Within r2SCAN+rVV10, AgCr(SO$_4$)$_2$ (space group C2/m) is found to have a bulk modulus of 63 GPa.